Calculated properties

- Au2HgScSi2 (space group P-6m2): HSE06 bulk modulus 99 GPa
- Ba4Bi3SbO10 (space group P1): PBEsol bulk modulus 49 GPa
- MgIn2SnAs4 (space group I-42m): MACE-MPA-0+D3(BJ) (machine-learned potential) bulk modulus 59 GPa
- Al5Cu (space group C2/m): MACE-MPA-0 (machine-learned potential) bulk modulus 83 GPa
- La3OSn (space group Pm-3m): LDA bulk modulus 81 GPa
- Ca2Cd3O6Sr (space group C2/m): MACE-MPA-0+D3(BJ) (machine-learned potential) bulk modulus 110 GPa
- AgAlSnTe4 (space group I-4): PET-OMat-S+D3(BJ) (machine-learned potential) bulk modulus 29 GPa
- CuLa2LiZn4 (space group Amm2): PET-MAD-S 1.6 (machine-learned potential) bulk modulus 55 GPa
- Ge2Mo3SiV3 (space group P-62m): PBEsol bulk modulus 217 GPa
- AlC2Hf5 (space group P-6m2): PET-OMAD-S (machine-learned potential) bulk modulus 121 GPa
- Cu2In2STe3 (space group C2): PET-OMAD-S (machine-learned potential) bulk modulus 53 GPa
- Ir4NbPt (space group F-43m): PET-OMat-S (machine-learned potential) bulk modulus 270 GPa
- bcc vanadium metal: r2SCAN bulk modulus 194 GPa [expt.: bulk modulus = 161.9 GPa (isothermal)]
- HfP2Sc (space group I41/amd): PET-OMAD-S (machine-learned potential) bulk modulus 129 GPa
- Ag2AlY3 (space group P-3m1): PBEsol bulk modulus 73 GPa
- CdMgS3Zn (space group P1): MACE-MPA-0 (machine-learned potential) bulk modulus 59 GPa